| Crystal | Symmetry | System | Method | Remark | Result |
|---|---|---|---|---|---|
| LaScAl4 | C2/m | - | DFT (PBEsol) | - | density of states within about 0.4 eV of the Fermi energy 0.599 states/eV per atom |
| CaPtF6 | R-3 | Cd substituting for Ca, 1 in 4 | DFT (PBEsol) | - | calculated largest spacing between adjacent energy levels near the Fermi level 2.155 eV; calculated occupied-unoccupied gap 2.155 eV |
| monoclinic S8Zr5 | No. 12 | neutral Zr vacancy defect (site 2 of 3), 26-site supercell | DFT (r2SCAN) | - | average outward breathing displacement of the defect's nearest neighbours 0.053 Å; max. displacement of host atoms 0.171 Å |
| HfFe4Ge2 | P42/mnm | - | HSE12s | - | density of states within about 0.4 eV of the Fermi energy 0.415 states/eV per atom; degree of spin polarisation around EF -58.51 %; maximum local spin moment 3.218 μB |
| orthorhombic Mg2PdSc | No. 63 | - | optB86b-vdW | - | density of states within about 0.4 eV of the Fermi energy 0.660 states/eV per atom |
| orthorhombic Fr2PdSe2 | No. 71 | neutral interstitial Pd, 40-site supercell | HISS | - | calculated largest spacing between adjacent energy levels near the Fermi level 1.964 eV; calculated occupied-unoccupied gap 1.964 eV |
| monoclinic ordered W0.25Mo0.75S1.75Te0.25 | No. 6 | neutral S vacancy defect (site 7 of 7), 24-site supercell | DD-RSH-CAM | - | calculated largest spacing between adjacent energy levels near the Fermi level 0.551 eV; calculated occupied-unoccupied gap 0.551 eV |
| (1 1 0) tetragonal AgPd2V surface | No. 123 | 7.8 Å thick | MACE-MPA-0 (machine-learned potential) | - | surface energy 1.42 J m⁻² |
| B2C8CuN8 | - | neutral C vacancy defect (site 1 of 3) in a sheet, 19-site supercell | DFT (PBEsol) | doubtful | EA 6.71 eV |
| MgIn2As2 | P63/mmc | (10-10) surface, 10.5 Å film | HSE12s | doubtful: it includes the strain energy of another functional's geometry | surface energy 1.02 J m⁻² |
| rhombohedral As5GaIn6N2 | No. 160 | neutral interstitial Ga, supercell size: 42 atoms, reference: pure elements | DFT (r2SCAN) | - | defect formation energy -0.12 eV |
| (1 0 0) monoclinic As2Cr surface | No. 12 | 7.6 Å thick | DFT (r2SCAN) | - | magnetization M 0.52 μB per atom |